Calculated properties

Q: What does DFT (PBEsol) give for a lithium-for-gallium substitution (Li_Ga) (site 2 of 3) in orthorhombic Ba2 Ga4 Pd1 Pt3 (C222) (site fraction 1/12)?
A: The cell parameter a is 6.295 Å, the unit-cell parameter b is 6.268 Å, the c is 10.36 Å, the mean dopant–neighbour distance over the 4 closest atoms is 2.678 Å and the relative change in volume per atom is -0.075 %.